DFT results

* ferroelectric lithium niobate, Ba_Nb, dopant-favourable growth limit, (Δμ_Ba, Δμ_Nb) = (-6.04, -7.72) eV with respect to the elements: r2SCAN with HSE06 band edges (remark: not converged with the cell's size; not checked against measurements) defect formation energy at the valence band maximum (q = +3) 1.55 eV, defect formation energy at the valence band maximum (q = +2) 3.32 eV, defect formation energy at the valence band maximum (q = +1) 4.67 eV, defect formation energy at the valence band maximum (q = 0) 6.69 eV, defect formation energy at the valence band maximum (q = -1) 8.31 eV, defect formation energy at the valence band maximum (q = -2) 10.58 eV